Nb3Te3Se (P63/m), random substitutional alloy | r2SCAN+rVV10 | heat of mixing: 17.8 meV per atom | regular solution parameter Ω: 0.166 eV per shared site | density: 7.03 g/cm3 | relative excess volume V^E/V_Vegard: 0.4 %
GdBiSn2O7 (Fd-3m), random substitutional alloy | r²SCAN (remark: The cell didn't keep the structure that is given, since the atoms of one kind of site moved 0.21 Å together, so its values are those of a distorted form) | heat of mixing: -6.0 meV per atom | regular solution parameter Ω: -0.133 eV per shared site | net spin magnetization: 0.00 μ_B/atom | density: 8.03 g/cm3 | relative excess volume V^E/V_Vegard: 0.8 %
V0.25Hf0.75B2 (P6/mmm), random substitutional alloy | r²SCAN | heat of mixing: 54.8 meV per atom | regular solution parameter Ω: 0.877 eV per shared site | density: 9.89 g/cm3 | relative excess volume V^E/V_Vegard: 1.0 %
Ir0.746Cu0.254 (Fm-3m), random substitutional alloy | r²SCAN | heat of mixing: 83.4 meV per atom | regular solution parameter Ω: 0.440 eV per shared site | density: 19.36 g/cm3 | relative excess volume V^E/V_Vegard: 1.6 %
BaZr0.25Bi0.75O3 (Pm-3m), random alloy | r²SCAN | heat of mixing: -3.6 meV per atom | regular solution parameter Ω: -0.096 eV per shared site | density: 7.50 g/cm3 | relative excess volume V^E/V_Vegard: -0.4 %
MgSe0.622S0.378 (F-43m), random substitutional alloy | r2SCAN+rVV10 | heat of mixing: 5.2 meV per atom | regular solution parameter Ω: 0.044 eV per shared site | density: 2.88 g/cm3 | relative excess volume V^E/V_Vegard: -0.1 %
Cu2GeSe2.267S0.733 (Imm2), random substitutional alloy | r²SCAN | heat of mixing: 5.1 meV per atom | regular solution parameter Ω: 0.055 eV per shared site | density: 5.37 g/cm3 | relative excess volume V^E/V_Vegard: -0.1 %
Mg0.357Zn0.643V2O6 (C2/m), random substitutional alloy | r²SCAN | heat of mixing: 0.3 meV per atom | regular solution parameter Ω: 0.012 eV per shared site | density: 4.11 g/cm3 | relative excess volume V^E/V_Vegard: 0.0 %